DFT results

Crystal, Symmetry, System, Theory, Remark, Result, observed
WO3, P-421m, "Sn on the W site, 1 in every 8 substituted", HSE06 hybrid DFT, "doubtful: the moment doesn't fit the electron count, so bands are partly filled on this k-mesh", calculated widest gap near the Fermi level 2.527 eV; calculated gap between filled and empty levels 0.000 eV; net spin moment of the cell 1 μB; largest spin moment on one atom 0.280 μB, "undoped WO3 (monoclinic, P21/c): band gap = 2.8 eV"
CeH2P2O6, -, freestanding sheet, HSE06 hybrid DFT, -, calculated widest gap near the Fermi level 3.456 eV; calculated gap between filled and empty levels 3.456 eV, -